Task: estimate the r2SCAN with HSE06 band edges result for a Cr_W center in yttrium tungsten nitride (YWN3) [C2/c] (at the allowed chemical potentials that minimize its formation energy).
Answer: formation energy with Fermi level in mid gap 1.99 eV

Q: What does r2SCAN with HSE06 band edges give for Al on Sn's site in Ruddlesden-Popper Sr2SnO4 [I4/mmm] (in the growth that favours it most) (remark: further charges may be stable)?
A: The formation energy with Fermi level in mid gap is 0.06 eV.

Task: estimate the r2SCAN with HSE06 band edges result for a Mo_W center in tungsten dinitride [Fd-3m] (chemical potentials set by the host's decomposition products).
Answer: formation energy with Fermi level in mid gap 0.51 eV

Task: estimate the r2SCAN with HSE06 band edges result for an Al_Ge center in Sr5Ge2N6 [C2/c] (chemical potentials set by the host's decomposition products).
Answer: formation energy with Fermi level in mid gap 0.66 eV

Q: What does r2SCAN with HSE06 band edges give for a Mn_i center in zinc monoxide (at the allowed chemical potentials that minimize its formation energy) (remark: further charges may be stable)?
A: The formation energy with Fermi level in mid gap is 0.70 eV.

Q: What does r2SCAN with HSE06 band edges give for Ba on Sr's site in celestine (SrSO4) [Pnma] (in the growth that favours it most)?
A: The formation energy with Fermi level in mid gap is 0.13 eV.

Task: estimate the r2SCAN with HSE06 band edges result for Pb on Na's site in Na4PbO4 [P-1] (site 2i at 0.24 0.98 0.57, in the growth that favours it most) (remark: further charges may be stable).
Answer: formation energy with Fermi level in mid gap 0.46 eV

Task: estimate the r2SCAN with HSE06 band edges result for interstitial Ti in tetragonal BaTiO3 [P4mm] (in the growth that favours it most) (remark: further charges may be stable; By its imaginary polar vibration the perfect crystal would distort at 0 K, and these numbers are for the undistorted form).
Answer: formation energy with Fermi level in mid gap -1.77 eV